First-principles data

Calculations on LiNiAlO$_{4}$ (No. 91) with r2SCAN+U yield a bulk modulus of 163 GPa.

Calculations on the TiAl$_{2}$Ge(110) surface (No. 139) with r2SCAN yield a work function of 4.04 eV.

With r2SCAN, we obtain for the ZrSb$_{2}$O$_{7}$(100) surface (No. 15) a surface energy of 1.04 J/m2.

With HSE06, we obtain for Rb4AsBr3 (P21) a computed band gap of 1.34 eV.

With r2SCAN, we obtain for CuP3 (I-42d) a formation energy of -0.10 eV/atom.

Calculations on Mg6V11TcO36 (Cm) with r2SCAN yield a shear modulus of 45 GPa and a Young's modulus of 112 GPa.

Calculations on GaSeBr (P3m1) with r2SCAN+D4 yield a net magnetic moment of 0.00 μB/atom.

Calculations on BaAu$_{2}$Sn (No. 194) with r2SCAN yield a net magnetic moment of 0.00 μB/atom.

With r2SCAN, we obtain for Hf$_{4}$MnOs$_{2}$Ir (No. 123) a density of 16.60 g/cm³, an energy above competing phases of 27 meV/atom, a cohesive energy of 7.18 eV/atom and a states at Fermi level of 0.19 per eV per atom.

With HSE06, we obtain for Sc$_{2}$P$_{3}$N$_{7}$ (No. 113) a computed least direct gap of 4.66 eV.

With r2SCAN+rVV10, we obtain for the (001) surface of Sc2NiGe6 (Cmce) (no spin) a surface energy of 1.34 J/m2.

Calculations on MoGa$_{31}$Sn$_{7}$Sb$_{16}$Te$_{8}$Se (No. 8) with r2SCAN+rVV10 yield a density of 5.50 g/cm³, an energy above competing phases of 92 meV/atom, a cohesive energy of 3.14 eV/atom and a states at Fermi level of 0.06 per eV per atom.

Calculations on Zr2Si3S (Cmcm) with r2SCAN yield a bulk modulus of 134 GPa.

Calculations on VNi$_{5}$ (No. 10) with r2SCAN yield a largest atomic moment of 0.51 μB, a magnetisation of 0.37 T, a size of the spin polarisation at Fermi level of 47 % and a lead of parallel spins over the best other order of 7 meV per magnetic atom.

Calculations on the BaBi$_{2}$S$_{4}$(10-1) surface (No. 15) with r2SCAN yield an ionization energy of 5.42 eV.

Calculations on CoTa$_{2}$F$_{12}$·2H$_{2}$O (No. 2) with r2SCAN+rVV10 (remark: the magnetic order is undecided) yield a net magnetic moment of 0.14 μB/atom.

Calculations on Ca$_{2}$MgScAlSiS$_{8}$ (No. 11) with HSE06 yield a computed band gap of 3.56 eV.

With r2SCAN, we obtain for a neutral vacant oxygen site in Ba$_{6}$SbO$_{4}$(AsO$_{4}$)$_{3}$ (No. 160) (O-rich) a formation energy of 1.97 eV.

Calculations on NbAg (P4/nmm) with r2SCAN yield a net magnetic moment of 0.00 μB/atom.

Calculations on ScGaO$_{3}$ (No. 12) with HSE06 with spin-orbit coupling where it matters, at 300 K yield a density-of-states mass of the electrons in HSE06 of 0.45 mₑ.

Calculations on RhPt$_{6}$Ge (No. 225) with r2SCAN yield an energy above competing phases of 66 meV/atom and a states at Fermi level of 1.06 per eV per atom.

Calculations on CuZn$_{2}$GaTe$_{4}$ (No. 82) with r2SCAN yield a density of 5.75 g/cm³, an energy above competing phases of 6 meV/atom and a cohesive energy of 2.79 eV/atom.

Calculations on PdCO$_{3}$ (No. 62) with r2SCAN+rVV10 yield a shear modulus of 23 GPa and a Young's modulus of 60 GPa.

Calculations on the (0001) surface of ilmenite NaSbO3 (R-3) with r2SCAN yield a surface energy of 0.35 J/m2.

Calculations on the orthorhombic BeSiN$_{2}$(110) surface (No. 33) with r2SCAN (remark: may be polar) yield a surface energy of 2.73 J/m2.

With r2SCAN+rVV10, we obtain for a neutral vacant aluminum site in Al$_{7}$Te$_{10}$ (No. 155) a change of the net moment by a vacancy of 0.95 μB.

Calculations on Sb$_{2}$TeSe$_{2}$ (No. 166) with r2SCAN+rVV10 yield a bulk modulus of 34 GPa.

With r2SCAN, we obtain for a neutral vacant copper site in I-Cu$_{2}$WS$_{4}$ a change of the net moment by a vacancy of 0.00 μB.

With r2SCAN+U, we obtain for Al$_{7}$VO$_{12}$ (No. 146) a net magnetic moment of 0.00 μB/atom.

With r2SCAN, we obtain for VMo$_{7}$PdAu$_{3}$ (No. 10) a density of 12.41 g/cm³, an energy above competing phases of 53 meV/atom, a cohesive energy of 4.89 eV/atom and a states at Fermi level of 0.51 per eV per atom.

Calculations on the CeHfSi$_{2}$O$_{8}$(100) surface (No. 119) (on: anion) with r2SCAN yield an adsorption energy of H on an anion of -0.89 eV.

With r2SCAN, we obtain for Zr$_{5}$Cd$_{4}$PbB$_{8}$ (No. 160) a net magnetic moment of 0.00 μB/atom.